Calculated properties

Compound; Symmetry; System; Theory; Remark; Result
clean Al(111) surface; -; band of the umbrella of CH3 bonded to N (2 modes per cell) at the reacting site after the step SiMe3* → SiMe2* + Me* (earlier: SiMe3(NMe2) dissociates at its bond to NMe2), supercell cross-section 1.1 nm²; r2SCAN+rVV10; "such values missed their lab check in r2SCAN+rVV10; the product may have lower forms"; "ω_harm (lowest mode of the band) 1412 cm⁻¹; highest harmonic frequency in the band 1441 cm⁻¹"
reaction Ni(CH2CHCH2)(Cp)* → Ni(CH2CCH2)(Cp)* + H* on Ni-terminated δ-Ni2Si(100) (axes b < a < c); -; -; r2SCAN+rVV10//rev-vdW-DF2; "the same calculation in rev-vdW-DF2 missed its lab check; an adsorbate's ring lies on the surface, and has nearly left its metal; the barrier may be too low, as DFT didn't follow the whole path; DFT didn't follow the whole path"; activation energy from the adsorbed reactant 1.52 eV
rutile GeO2; -; silicon–gallium complex (Si_Ge–Ga_Ge), charge +1, spin 1, about Cs symmetry, nucleus: Ge with 6 O at 1.82 to 1.98 Å, 1.98 Å from the atom with the most spin; DD-PBE0 on HSE06 geometries; the isotropic part lacks core polarization; "isotropic ⁷³Ge hyperfine constant 3.56 MHz; ⁷³Ge dipolar hyperfine constant T (A∥ = a_iso + 2T) 0.13 MHz"
amorphous In-Zn-O with In:Zn = 5:1; -; "O atom (bonded to 2 In and 2 Zn; 3.45 Å from the defect) at interstitial H (charge -1; as a hydroxyl; nearest metals Zn at 2.2 Å, In at 2.4 Å, In at 2.5 Å, In at 2.7 Å and In at 3.1 Å)"; DFT-r2SCAN; "not checked against measurements; a learned potential made the glass; the structure isn't a minimum in HSE06; it may ionize in a larger cell; metals trap two of the electrons, and in HSE06 such forms are almost never as stable as charge +1; includes a lasting rearrangement of the glass; without the cell's charged background, about 0.2 eV higher per unit of positive charge; with the core hole its sign may differ"; "O 1s binding energy shift in the initial-state approximation, relative to the O mean in the pristine film 0.34 eV; initial-state O 1s core-level binding energy shift relative to the same atom in the defect-free structure 0.24 eV"
non-crystalline In–Ga–Zn oxide with [In]:[Ga]:[Zn] = 1:4:1; -; O atom (neighbours Ga at 1.83 Å (which has 4 O), Ga at 1.83 Å (4 O), Zn at 1.90 Å (4 O)), quenched, defect-free, sample ID 1, 1 eV broadening applied, energy calibrant: measured ZnO peak; r2SCAN with a full core hole; "not checked against measurements; a learned potential made the glass"; "cross section at the 1st of 2 maxima in the O K-edge NEXAFS spectrum 1.53 Mb; peak absorption cross section at the oxygen K edge (2nd peak out of 2) 1.04 Mb"
individual F atom on an uncovered GaAs(110) substrate; -; -; r2SCAN+rVV10; this method missed its lab check on barriers; ΔE_hop, easy direction 0.887 eV
hexagonal Re; P63/mmc; freestanding 0.63-nm-thick (10-11)-oriented thin film, 6-atomic-layer slab, Re termination on both sides, each cut 0.35 Å above the adjacent layer, 300 K, current ∥ [1-210]; RPBE on rescaled r2SCAN geometries; not checked against measurements; "ballistic conductance per unit width at E − EF = -0.2 eV 10.1 G₀/nm; ballistic conductance per unit width at E − EF = -0.1 eV 10.7 G₀/nm; ballistic conductance per unit width at E − EF = +0.1 eV 11.2 G₀/nm; ballistic conductance per unit width at E − EF = +0.2 eV 12.1 G₀/nm"
MgZnSe2; P-4m2; Ir on Zn's site, an ordered alloy; DD-RSH-CAM; -; "upper limit of the stable charge-state range 2 e; lowest stable defect charge state -1 e"
surface reaction CH2NHC_ads → CHNHC_ads + H_ads on CoSi2(110), Co/Si termination; -; -; RPBE//rev-vdW-DF2; not checked against measurements; reaction energy at infinite separation of the adsorbed species 0.20 eV
HfZrO4; Pc; C on O's site next to W on Hf's site, polar orthorhombic phase, Hf and Zr in alternate (001) planes, charge -1, spin 1/2, on the O site with 1 Hf and 2 Zr at a mean 2.11 Å, about C1 symmetry, nucleus: Zr with 6 O at 2.05 to 2.25 Å and 1 C at 2.22 Å, 3.17 Å from the atom with the most spin; DFT-HSE06; -; "atomic spin population (Voronoi partitioning) 0.007 electrons; s-orbital spin population in the atom's PAW sphere -0.001 electrons; atomic d spin population ρd (PAW sphere) 0.004 electrons"
CoH(PF3)4 adsorbed on Co/Si-terminated CoSi(100) precovered with 10.2 H per nm²; -; 1.56 nm² cell; r2SCAN+rVV10//rev-vdW-DF2; "the same calculation in rev-vdW-DF2 missed its lab check on clean surfaces; the slab's lower magnetic state isn't used"; "chemisorption or physisorption energy (negative if bound) -0.65 eV; adsorption energy penalty vs. the clean surface (positive = weaker binding) 0.19 eV"
zinc on the hafnium site near the interface of a-HfO2 on a-InGa3Zn2O8; -; z = 0.9 Å into a-HfO2 (z = 0 at interface 2), bonding neighbors: 6 O; DFT-HSE06; "one site in one model; includes a wider rearrangement of the stack; involves a charge at which the stack's own anions bond to each other; not converged with the cell's size; this method missed its lab check"; "U_eff (q = +1) -0.81 eV; U_eff (q = 0) 1.76 eV"
H-terminated Ge(111) (one H per top Ge atom) with 4.8 H per nm² replaced by Cl; -; 1.25 nm^2 surface supercell; r2SCAN+rVV10; from a provisional projection; "mean Cl-Ge ICOHP for added chlorine bonded to 1 Ge -6.25 eV; mean ICOBI per Cl–Ge bond, added Cl with 1 Ge neighbors 0.88"
beta-Ga2O3; C2/m; strontium-for-gallium substitution (Sr_Ga), q = -1 defects on Ga(oct) sites at 1E20/cm³, excl. free-carrier scattering, directional avg.; HSE06 (partly with r2SCAN force constants) + T-matrix and Boltzmann transport; "the same calculation in r2SCAN missed its lab check on dopants that give free carriers; the defect's scattering is probably a little low"; lattice thermal conductivity κL at 300 K including only the force-constant perturbation of the defect 13.0 W/m·K
tetragonal SrTiO3; -; ruthenium-for-titanium substitution (Ru_Ti), charge -1, spin 1/2, about C4h symmetry, nucleus: O with 1 Ti at 1.89 Å, 1 Ru at 2.00 Å and 3 Sr at 2.68 to 2.85 Å, 2.0 Å from the atom with the most spin, mean of 4 alike; DFT-HSE06; some of the distortion may be the host's own; "principal component of A(¹⁷O) with the smallest absolute value 5.13 MHz; principal component of A(¹⁷O) with the second-largest magnitude 7.14 MHz; ¹⁷O principal hyperfine coupling constant (largest in magnitude) -14.6 MHz; core-polarization contribution to the ¹⁷O isotropic hyperfine coupling constant 5.27 MHz"
amorphous In-Zn-O with In:Zn = 1:3; -; "O atom (bonded to 4 Zn; 3.98 Å from the defect) at an O vacancy holding one H (charge +1; as H on metal; the missing O was bonded to 3 In and 1 Zn; nearest metals In at 2.0 Å, In at 2.3 Å, Zn at 2.6 Å, In at 2.7 Å and In at 3.6 Å)"; LAK on r2SCAN geometries; "such values missed their lab check; a learned potential made the glass"; NQCC C_Q for ¹⁷O 2.12 MHz